Calculated properties

According to PBEsol ΔSCF on r²SCAN+rVV10 geometries, a surface Ta atom (bonded to 5 N, and to C of the adsorbate; 2.6 Å below the adsorbate-free surface's top heavy atom) beside reacted CF2 (split into C (on N and Ta) and 2 × F (on Ta)) on bare cubic TaN(100), distorted (coverage 0.65 per nm²) (remark: its lab check passed, but had no case like this; the thin slab distorts; the surface is metastable, as it has a lower form; the slab is probably too thin, so it may be 0.4 eV off; other products may be lower) has a core-level Ta 4f7/2 binding-energy shift (relative to the substrate's own line) of -0.63 eV.